Simulation summary

According to RPBE ΔSCF on r2SCAN+rVV10 geometries, a surface Al atom (bonded to 9 Al, and to Si of the adsorbate; 0.2 Å above the adsorbate-free surface's top heavy atom) beside the adsorbed product of the step SiH3(NiPr2) → SiH3* + NiPr2* on adsorbate-free Al(111) (adsorbate coverage of 0.91 per nm²) (remark: its lab check passed, but had no case like this; the product may have lower forms) has an Al 2p3/2 binding energy (referenced to the Fermi level, calibrated to one measured line) of 72.55 eV and an Al 2p3/2 core-level shift with respect to the substrate line of -0.09 eV.

At the PBEsol ΔSCF on r2SCAN+rVV10 geometries level, a surface Al atom (bonded to 6 Ni and 2 Al, and to Cl of the adsorbate; 0.1 Å above the adsorbate-free surface's top heavy atom) beside intact adsorbed WOCl4 on clean (110) surface of NiAl (adsorbate coverage of 1.08 per nm²) (remark: its lab check passed, but had no case like this; partly dissociated, with a bond stretched by over 18%; its calibration, in a metal, may not carry over) shows an Al 2p3/2 binding energy (referenced to the Fermi level, calibrated to one measured line) of 72.82 eV.

At the HSE06 ΔSCF on r2SCAN+rVV10 geometries level, a surface Al atom (bonded to 3 O, and to N of the adsorbate; 0.3 Å above the adsorbate-free surface's top heavy atom) beside intact adsorbed SiH2(NMe2)2 on bare α-Al2O3(0001) (coverage 0.73 per nm²) (remark: its lab check passed, but had no case like this; partly dissociated, with a bond stretched by over 18%; its calibration, in a metal, may not carry over; a bond of the surface opens) shows a BE(Al 2p3/2) relative to E_vac of the surface prior to adsorption (single-line experimental calibration) of 77.75 eV.

According to PBEsol ΔSCF on r2SCAN+rVV10 geometries, an Al atom (in AlCl2; bonded to 2 Cl, and to 3 Cu of the surface) of the adsorbed product of the step AlCl3 → AlCl2* + Cl* on adsorbate-free Cu(111) (adsorbate coverage of 1.14 per nm²) (remark: its lab check passed, but had no case like this; its calibration, in a metal, may not carry over; the product may have lower forms) has an Al 2p3/2 binding energy (referenced to the Fermi level, calibrated to one measured line) of 73.52 eV.

According to r2SCAN ΔSCF on r2SCAN+rVV10 geometries, an Al atom (in AlCl2; bonded to 2 Cl, and to 2 O of the surface) of reacted AlCl3 (split into AlCl2 (on Hf and O) and Cl (on Hf)) on bare monoclinic-phase HfO₂ (001) substrate (adsorbate coverage of 0.95 per nm²) (remark: its lab check passed, but had no case like this; the surface is metastable, as it has a lower form; its calibration, in a metal, may not carry over; other products may be lower) has a BE(Al 2p3/2) relative to E_vac of the surface prior to adsorption (single-line experimental calibration) of 79.46 eV.

At the r2SCAN ΔSCF on r2SCAN+rVV10 geometries level, an Al atom (in CH3AlCl; bonded to C and Cl, and to 2 Cl of the surface) of reacted AlMe2Cl (split into CH3AlCl2 (with Cl from the slab, on Cl) and CH3 (on Si)) on chlorine-passivated Si₀.₅Ge₀.₅(100)-2×1 surface (one Cl on each dimer atom) (adsorbate coverage of 0.82 per nm²) (remark: its lab check passed, but had no case like this; one random arrangement of the alloy; its calibration, in a metal, may not carry over; other products may be lower) shows a BE(Al 2p3/2) relative to E_vac of the surface prior to adsorption (single-line experimental calibration) of 79.74 eV.

According to HSE06 ΔSCF on r2SCAN+rVV10 geometries, an Al atom (in CH3AlCl; bonded to C and Cl, and to 3 O of the surface) of the adsorbed product of the step O-H* + AlMe2Cl → O-AlMeCl* + CH4 on (001)-oriented monoclinic ZrO₂ after surface hydroxylation (7.5 × 10¹⁴ OH/cm² in bridging sites) (adsorbate coverage of 0.93 per nm²) (remark: its lab check passed, but had no case like this; its calibration, in a metal, may not carry over; the product may have lower forms) has a BE(Al 2p3/2) relative to E_vac of the surface prior to adsorption (single-line experimental calibration) of 78.43 eV.

At the HSE06 ΔSCF on r2SCAN+rVV10 geometries level, a surface Al atom (bonded to 3 N, and to N of the adsorbate; 0.1 Å above the adsorbate-free surface's top heavy atom; one of 3 alike) beside reacted ZrCp(NMe2)3 (split into C9H17N2Zr (on Al and N) and C2H6N (on Al)) on clean (101̄0) surface of AlN (adsorbate coverage of 0.59 per nm²) (remark: its lab check passed, but had no case like this; its calibration, in a metal, may not carry over; other products may be lower) shows a BE(Al 2p3/2) relative to E_vac of the surface prior to adsorption (single-line experimental calibration) of 77.43 eV.

At the HSE06 ΔSCF on r2SCAN+rVV10 geometries level, an Al atom (in AlClHO; bonded to O and Cl, and to 2 O of the surface) of the adsorbed product of the step O-AlMeCl* + H2O → O-AlCl(OH)* + CH4 (earlier: AlMe2Cl monomer binds at O-H and loses Me as CH4) on hydroxylated hexagonal La2O3(0001), with 10.0 OH per nm² (coverage 0.83 per nm²) (remark: its lab check passed, but had no case like this; one of several forms of this termination; the surface is metastable, as it has a lower form; its calibration, in a metal, may not carry over; the product may have lower forms; a little less sure, as it converged slowly) shows a BE(Al 2p3/2) relative to E_vac of the surface prior to adsorption (single-line experimental calibration) of 77.42 eV.

According to PBEsol ΔSCF on r2SCAN+rVV10 geometries, an Al atom (bonded to 2 C, and to 3 Co of the surface) of intact adsorbed AlEt3 on adsorbate-free Co(0001) (adsorbate coverage of 1.19 per nm²) (remark: its lab check passed, but had no case like this; partly dissociated, with a bond stretched by over 18%; its calibration, in a metal, may not carry over; at best metastable, as a reacted form is lower) has an Al 2p3/2 binding energy (referenced to the Fermi level, calibrated to one measured line) of 72.34 eV.

At the r2SCAN ΔSCF on r2SCAN+rVV10 geometries level, an Al atom (bonded to 3 C, and to N of the surface) of intact adsorbed AlMe3 on NH₂/H-terminated Si(100)-(2×1) (one of each per dimer, all NH₂ on the same side of the dimer row) (adsorbate coverage of 0.85 per nm²) (remark: its lab check passed, but had no case like this; its calibration, in a metal, may not carry over) shows a BE(Al 2p3/2) relative to E_vac of the surface prior to adsorption (single-line experimental calibration) of 76.23 eV.

At the PBEsol ΔSCF on r2SCAN+rVV10 geometries level, an Al atom (bonded to 3 C, and to O of the surface) of intact adsorbed AlEt3 on bare anatase TiO2(101) (coverage 0.86 per nm²) (remark: its lab check passed, but had no case like this; its calibration, in a metal, may not carry over; at best metastable, as a reacted form is lower) shows a BE(Al 2p3/2) relative to E_vac of the surface prior to adsorption (single-line experimental calibration) of 77.47 eV.